Computed values

gas-phase reaction SiHCl(OCH3)2 + CH3OH → SiH(OCH3)3 + HCl by PW6B95-D3(BJ)//ωB97X-D3(BJ) (remark: the same calculation in ωB97M-V missed its lab check on activation energies) => H(TS) − H(separated reactants) at 298 K on the singlet (S = 0) surface 46.4 kJ/mol
amorphous In-Zn oxide (In:Zn = 1:1), O atom (bonded to 2 In and 2 Zn; 2.87 Å from the defect) at an O vacancy holding two H (charge 0; as two H on metals; the missing O was bonded to 3 In; nearest metals In at 1.9 Å, In at 2.3 Å, In at 2.4 Å, Zn at 3.2 Å and Zn at 3.3 Å) by LAK on r2SCAN geometries (remark: such values missed their lab check; a learned potential made the glass; includes a lasting rearrangement of the glass) => ¹⁷O NMR quadrupolar coupling parameter C_Q 1.81 MHz